Crystal  System  Functional  Remark  Result
lone manganese atom on a free-standing one-layer 1T-PtSe₂ membrane with one missing Se atom in the top face  as adsorbed, incident from above  r²SCAN+rVV10  this method missed its lab check  vertical displacement from the sheet midplane, upward positive 1.21 Å
amorphous InGaZnO₄ quenched at 270 K/ps  Zn atom (bonded to 5 O; 3.82 Å from the defect) at interstitial H (charge -1; as H on metal; nearest metals Zn at 1.7 Å, In at 1.8 Å, Ga at 3.0 Å, Zn at 3.0 Å and Ga at 3.5 Å)  HSE06 on r²SCAN geometries  such values missed their lab check; a learned potential made the glass; usually not the lowest form at this charge  ⁶⁷Zn quadrupole coupling C_Q (eQV_zz/h) 21.6 MHz